{"formula": "C₅H₈NO₃PS", "sg": "P2₁/c, No. 14", "xc": "DFT-HSE06", "theoretical E_gap [eV]": 3.60}
{"formula": "CaNi₃Ge₂", "sg": "P6/mmm, No. 191", "xc": "DFT-HSE06", "theoretical E_gap [eV]": 0.00}
{"formula": "CsMnAcBr₆", "sg": "P-31c, No. 163", "xc": "r2SCAN+U+rVV10", "theoretical E_gap [eV]": 4.16}
{"formula": "LiSr₂YTe₄", "sg": "P2/m, No. 10", "xc": "r2SCAN+rVV10", "theoretical E_gap [eV]": 1.17}
{"formula": "Am₃SbO₃", "sg": "C2/m, No. 12", "xc": "DFT-HSE06", "theoretical E_gap [eV]": 0.00}
{"formula": "Tl₆SeO₁₂", "sg": "R-3, No. 148", "xc": "DFT-HSE06", "theoretical E_gap [eV]": 0.75}
{"formula": "EuCrGeO₅", "sg": "Pbam, No. 55", "xc": "DFT-HSE06", "theoretical E_gap [eV]": 1.81}
{"formula": "RbNpVO₆", "sg": "C2, No. 5", "xc": "DFT-r2SCAN", "theoretical E_gap [eV]": 1.23}